First-principles data

IrPd(11-20) (R-3m), t_film = 6.8 Å | DFT (PBE) | DOS within ~0.2 eV of EF: 1.740 states/eV per atom
fergusonite YNbO4 (C2/c) | HSE06@PBE | calculated widest band gap in the vicinity of the Fermi level: 5.632 eV | calculated energy gap between occupied and unoccupied states: 5.632 eV [observed: optical gap 4.3 eV (luminescence excitation spectrum)]
In3PAsSb(010) (Cm), t_film = 6.5 Å | WC | electron affinity χ: 4.45 eV
W2MoS6, sheet | DFT (PBE) | lattice constant a: 3.186 angstrom | b lattice parameter: 16.55 angstrom | distance between the outermost atomic planes: 3.142 angstrom
Ca2HfGeO6 (Fm-3m) | MACE-MPA-0 (machine-learned potential) | formation energy from the elements: -2.91 eV/atom
GeSi13 (R3m), substitutional P impurity at the Si site (site 5 of 13), 1/39 substitution | DFT-LDA (remark: doubtful: the k-points may have missed a band edge, or a crossing of bands) | calculated widest band gap in the vicinity of the Fermi level: 0.355 eV | calculated energy gap between occupied and unoccupied states: 0.000 eV
wurtzite InSb(11-20), t_film = 11.4 Å | r2SCAN meta-GGA | electron affinity χ: 3.73 eV [observed: InSb (F-43m): electron affinity 4.59 eV (300 K)]
body-centered cubic Au(111), t_film = 16.2 Å | DFT-LDA (remark: doubtful: it includes the strain energy of another functional's geometry) | γ_surf: 1.85 J/m² [observed: Au (Fm-3m): mean surface energy 1.39 J/m² (polycrystal)]
BiSbI6 (P312) | DFT-LDA (remark: without LO-TO splitting) | top zone-centre optical mode: 158 cm⁻¹
GaIn3O6 (R3) | DFT (PBEsol) | lattice constant a: 5.387 angstrom | lattice constant c: 14.22 angstrom
ordered Hg0.4Zn0.6S0.8Se0.2(010) (Imm2), t_film = 7.9 Å | DFT-LDA | calculated energy gap: 1.00 eV
CaMgC4 (Cm) | DFT (PBE) | lattice constant a: 6.981 angstrom | b lattice parameter: 3.676 angstrom | lattice constant c: 6.961 angstrom
ordered Sc0.75In0.25N(010) (C2/m), t_film = 4.9 Å | DFT (PBE) | calculated energy gap: 0.00 eV
ordered Hf0.5Ti0.5Si(010) (P21/m), t_film = 7.4 Å | MACE-MPA-0 (machine-learned potential) | γ_surf: 1.85 J/m²
monoclinic ZnWO4(001), t_film = 4.9 Å | PET-OMAD-S (machine-learned potential) | γ_surf: 0.69 J/m²
ordered Ba0.5Sr0.5NbO3 (Cmmm), neutral H interstitial, pure-element reservoirs, 30-atom supercell | revTPSS (remark: doubtful: it includes the strain energy of another functional's geometry) | formation energy E_f: 1.38 eV